Computed values

| Compound | Case | Method | Shortest Pt–N(ammine) bond length [Å] | Longest Pt–ammine bond length [Å] | Pt–OH bond length [Å] |
|---|---|---|---|---|---|
| aqueous species Pt(NH3)3(OH)⁺ | square planar, singlet | B3LYP-D4/C-PCM with no outer waters | 2.067 | 2.080 | 2.019 |